First-principles data

When tricarbonyl(trimethylenemethane)ruthenium adsorbed on amorphous SiO2 surface bearing 4.1 OH groups per nm² (supercell area of 1.45 nm²) is calculated with r2SCAN+rVV10 (remark: one patch of a glass that a learned potential made; the reference surface relaxed to a lower form; the slab has a lower form), the adsorption-induced change in cell dipole moment, positive with the positive end outward is -0.01 e Å, the ΔZPE for adsorption is 0.03 eV and the harmonic entropy change of adsorption, ΔS_ads(250 °C, 1 bar) is -185 J/(mol K).